Within r2SCAN+rVV10, the reaction Si-OH + H2 → Si-H + H2O of one molecule with one Si-OH bond in SiO2 (amorphous, Si:OH = 6:1, model formula Si36O75H6) (at one 1.62 Å bond picked for a low transition state, with the attacked Si bonded to 4 O, and the leaving O to 1 H and 1 Si at an angle of 114° to the bond, before the molecule comes) (remark: the glass is a bond-switching model) is found to have a Bader charge of the attacked Si of 3.25 e and a Bader charge of the leaving O of -1.46 e.